DFT results

## M-phase (P21/c) Hf0.5Zr0.5O2 (-101) film with 3 layers of metal ions and vacuum on both sides, Hf/Zr/Hf/Zr plane sequence, bare faces
HSE06 on r2SCAN+rVV10 geometries results
remark: not checked against measurements; the film left that phase as it relaxed, and what it became depends on the search; the k-mesh can miss a band edge
ionization energy averaged over both surfaces: 7.88 eV
electron affinity E_vac − EC (avg. of both sides): 2.53 eV
calculated bandgap (counting any surface states): 5.36 eV

## M-phase (P21/c) HfO2 (011) film with 8 layers of metal ions and vacuum on both sides, 2×1 surface cell, no adsorbates
r2SCAN+rVV10 results
remark: the same calculation in HSE06 missed its lab check; the k-mesh can miss a band edge
IE from the bulk valence band edge (two-face mean): 6.37 eV

## M-phase (P21/c) ZrO2 (001) film with 6 layers of metal ions and vacuum on both sides, HF coverage of 2 per 27 Å² on each side
one-shot HSE06 on r2SCAN+rVV10 orbitals and geometries results
remark: not checked against measurements; sensitive to the arrangement of H; the k-mesh can miss a band edge
ionization energy averaged over both surfaces: 8.18 eV
electron affinity E_vac − EC (avg. of both sides): 2.72 eV
calculated bandgap (counting any surface states): 5.46 eV